Calculated properties

vdW-DF2 run on CsMnInCl6(11-20) surface (P312, No. 149), 13.1 Å slab finished: ionization potential = 6.36 eV
GGA-PBEsol run on TlInTiF6(0 1 0) surface (Cm, No. 8), 9.1 Å slab finished: ionization potential = 6.70 eV
HSEsol+SOC run on double perovskite LiLa2SbO6(0 1 0) surface, 8.6 Å slab finished: ionization potential = 6.53 eV
HSE run on Sc3GeN(1 0 1) surface (P4/mbm, No. 127), 3.5 Å slab (remark: doubtful: this k-mesh is coarse for a metal) finished: ionization potential = 2.90 eV
r²SCAN run on LiCl2 (P-1), (100) surface, 10.5 Å film finished: ionization potential = 7.35 eV
AM05 run on Mg2Cd3S3Se2(1 0 0) surface (Imm2, No. 44), 4.2 Å slab finished: ionization potential = 5.79 eV
GGA-PBEsol run on LaSbO4(0 0 1) surface (C2/c, No. 15), 8.2 Å slab finished: ionization potential = 5.71 eV
LDA run on CsIBr2 (R-3m), (10-10) surface, 3.7 Å film (remark: doubtful: a label or description may not fit the structure that was computed) finished: ionization potential = 6.55 eV
HSE run on Sc6TeO12(10-11) surface (R-3, No. 148), 11.8 Å slab finished: ionization potential = 7.19 eV
HISS run on AgAlO2 (I-42d), (110) surface, 5.2 Å film finished: ionization potential = 7.09 eV
GGA-PBEsol run on K2Sn3Te5(1 0 0) surface (C2/m, No. 12), 13.6 Å slab finished: ionization potential = 3.74 eV
LDA run on MgSnSi2O6 (R3), sheet, 1 layer (remark: doubtful) finished: ionization potential = 4.85 eV
HSE run on CdZn4S5 (Imm2), (100) surface, 7.7 Å film finished: ionization potential = 6.75 eV
HSE03 run on LuCuAs2(1 0 0) surface (P4/nmm, No. 129), 3.8 Å slab finished: ionization potential = 4.62 eV
rev-vdW-DF2 run on Mg2HfO4(1 0 0) surface (C2/m, No. 12), 15.8 Å slab finished: ionization potential = 6.51 eV
r²SCAN run on MgCdSSe(1 0 0) surface (Pmn2_1, No. 31), 8.3 Å slab finished: ionization potential = 6.39 eV